| Compound | System | Method | ⁶⁹Ga quadrupolar coupling constant C_Q [MHz] | ∫(ρ↑ − ρ↓) dV over the atom's Voronoi cell [electrons] |
|---|---|---|---|---|
| wurtzite GaN | point defect Pd_{Ga}, charge -1, spin 1, about Cs symmetry, nucleus: Ga with 4 N at 1.95 to 1.96 Å, 5.13 Å from the atom with the most spin | DD-PBE0 on HSE06 geometries | 0.44 | 0.003 |